Calculated properties

Mg2La3In4 (C2/m), (001) surface, 17.2 Å film by PBEsol => density of states within about 0.2 eV of the Fermi level 0.720 states/eV per atom
(0 0 1)-oriented UWC2 surface (Pnma), 5.5 Å thick by HSE06 => density of states within about 0.2 eV of the Fermi level 0.355 states/eV per atom
(0 0 1)-oriented CoPd2 surface (Immm), 12.1 Å thick by PBEsol => density of states within about 0.2 eV of the Fermi level 1.096 states/eV per atom, spin polarisation near the Fermi level -75.03 %, largest spin moment on one atom 2.060 μB
Hf6GaBi2 (P-62m) by PBEsol => density of states within about 0.2 eV of the Fermi level 0.354 states/eV per atom, shear modulus (Hill average) 53.87 GPa, Young's modulus (Hill average) 140.2 GPa, elastic constant C11 196.2 GPa, elastic constant C12 92.68 GPa, elastic constant C13 85.44 GPa
TiCoAl4, (010) film, about 10 Å thick (on the ordered crystal's own axes), with Pt for the outermost Al by PBEsol => density of states within about 0.2 eV of the Fermi level 0.729 states/eV per atom
ZrPo (P63/mmc) by PBEsol => density of states within about 0.2 eV of the Fermi level 0.328 states/eV per atom
(1 0 0)-oriented SrCuZn2Ga surface (Imm2), 8.5 Å thick by vdW-DF3-opt1 => density of states within about 0.2 eV of the Fermi level 0.572 states/eV per atom
(11-20)-oriented Mo2Ru5 surface (R-3m), 5.4 Å thick by LDA => density of states within about 0.2 eV of the Fermi level 1.230 states/eV per atom
Rh3Cu7 (C2/m) by HSE06 => density of states within about 0.2 eV of the Fermi level 0.504 states/eV per atom
(11-20)-oriented β-niobium subcarbide surface, 10.8 Å thick by r²SCAN+SOC => density of states within about 0.2 eV of the Fermi level 0.600 states/eV per atom
Mg2Rh2Si (P4/mbm) by r²SCAN+SOC => density of states within about 0.2 eV of the Fermi level 0.429 states/eV per atom
(1 1 0)-oriented K2CuO2 surface (I4/mmm), 10.9 Å thick by LDA => density of states within about 0.2 eV of the Fermi level 1.574 states/eV per atom, largest spin moment on one atom 0.000 μB
Ti5WCo4 (P4/mmm), (110) surface, 4.3 Å film by PBEsol (remark: doubtful) => density of states within about 0.2 eV of the Fermi level 1.005 states/eV per atom
iron, thin film exposing the (0001) face, approximately 8 Å thick, with Ag on the outermost Fe sites by r2SCAN => density of states within about 0.2 eV of the Fermi level 0.533 states/eV per atom, spin polarisation near the Fermi level -53.21 %, largest spin moment on one atom 2.672 μB
(0001)-oriented Pt3Al2 surface (P63/mmc), 6.5 Å thick by HSE12 (remark: doubtful) => density of states within about 0.2 eV of the Fermi level 0.265 states/eV per atom
TiPt (Pnma) by TM => density of states within about 0.2 eV of the Fermi level 0.672 states/eV per atom
(1 0 0)-oriented LaRuNAs surface (P4/nmm), 4.0 Å thick by MVS => density of states within about 0.2 eV of the Fermi level 0.623 states/eV per atom
FeCoPt (I4mm), (100) surface, 4.0 Å film by PBEsol => density of states within about 0.2 eV of the Fermi level 0.967 states/eV per atom, spin polarisation near the Fermi level -61.16 %, largest spin moment on one atom 2.927 μB
(1 0 0)-oriented AgCuTeO surface (P4/nmm), 11.3 Å thick by OFR2 => density of states within about 0.2 eV of the Fermi level 0.445 states/eV per atom
Nb3WMo2, thin film exposing the (001) face, ~14 Å thick ({110} of the parent cubic lattice), outermost Mo replaced by Ta by MS0 => density of states within about 0.2 eV of the Fermi level 0.775 states/eV per atom
RhCo2Pt, (100) film, about 7 Å thick by r2SCAN => density of states within about 0.2 eV of the Fermi level 0.961 states/eV per atom, spin polarisation near the Fermi level -52.31 %, largest spin moment on one atom 2.141 μB
(1 1 0)-oriented rocksalt indium(III) arsenide surface, 12.0 Å thick by HSE06 => density of states within about 0.2 eV of the Fermi level 0.377 states/eV per atom
La2AsTe (R-3m) by PBEsol => density of states within about 0.2 eV of the Fermi level 0.440 states/eV per atom, mean Fermi velocity 5.431 10⁵ m/s, shear modulus (Hill average) 35.54 GPa, Young's modulus (Hill average) 90.43 GPa, elastic constant C11 112.0 GPa, elastic constant C12 33.71 GPa
Mg5Y, thin film exposing the (101) face, t_film ≈ 13 Å, surface ∥ parent {301}_tet, Ca replacing the outermost Mg by PBEsol => density of states within about 0.2 eV of the Fermi level 0.874 states/eV per atom
(1 0 0)-oriented Fe3PtNi3 surface (I4mm), 6.4 Å thick by r2SCAN => density of states within about 0.2 eV of the Fermi level 0.732 states/eV per atom, spin polarisation near the Fermi level -52.77 %, largest spin moment on one atom 3.288 μB
Co2N (P-31m) by N12 => density of states within about 0.2 eV of the Fermi level 0.947 states/eV per atom
(0 1 0)-oriented Ru2CuAl3 surface (Cmmm), 18.7 Å thick by vdW-DF-cx => density of states within about 0.2 eV of the Fermi level 0.355 states/eV per atom
(1 0 0)-oriented Nb2W2Mo3 surface (C2/m), 5.0 Å thick by r²SCAN+SOC => density of states within about 0.2 eV of the Fermi level 1.164 states/eV per atom
Mg2ZrTi (P4mm), (110) surface, 10.5 Å film by WC => density of states within about 0.2 eV of the Fermi level 1.191 states/eV per atom
(1 0 0)-oriented YTaGe surface (P4/nmm), 8.0 Å thick by PBEsol => density of states within about 0.2 eV of the Fermi level 0.907 states/eV per atom
(1 0 0)-oriented RuRhNi2 surface (I-4m2), 3.6 Å thick by HSE12s => density of states within about 0.2 eV of the Fermi level 0.746 states/eV per atom
PtSn2 (P21/c), (010) surface, 13.1 Å film by HSE06 => density of states within about 0.2 eV of the Fermi level 0.323 states/eV per atom